| formula | symmetry | system | method | remark | result |
|---|---|---|---|---|---|
| tetragonal BaMn2Bi2 (100) | I4/mmm | 6.8 Å film | HSE06 hybrid DFT | not the ground state | magnetic moment 1.55 μB/atom |
| orthorhombic ScAgGa (100) | Immm | 8.9 Å film | GGA-PBEsol | - | density of states within about 0.2 eV of the Fermi level 0.733 states/eV per atom |
| rhombohedral Fe2RuB3 | R32 | - | SCAN+rVV10 | - | formation energy -0.11 eV/atom |
| Mg5Rh4In | P4/mmm | (110) surface, 8.8 Å film | GGA-PBEsol | - | work function 4.26 eV |
| monoclinic La3NPSb (110) | P2_1/m | 11.5 Å film | GGA-PBEsol | - | calculated band gap 0.45 eV |
| RbSO4F | P-1 | P substituting for O (site 4 of 4), 1 in 16 | optPBE-vdW | doubtful: it includes the strain energy of another functional's geometry | substitution energy -0.20 eV |
| cubic Ca4Te3Se | Pm-3m | neutral tellurium on the selenium site, 32-atom cell | HISS | - | calculated widest gap near the Fermi level 2.729 eV; calculated gap between filled and empty levels 2.729 eV |
| monoclinic Al4NP3 | Cm | - | r²SCAN+rVV10 | doubtful: it includes the strain energy of another functional's geometry | formation energy -0.79 eV/atom |